Calculated properties

With r²SCAN+rVV10, we obtain for Ba2(PO4)I (space group I4/mcm) a density of 5.26 g/cm³, an energy above competing phases of 127 meV/atom and a cohesive energy of 5.48 eV/atom.
Calculations on the (130) surface of Ba16HgPt7O24 (space group Cmmm) with r2SCAN yield a surface energy of 0.7 J/m2.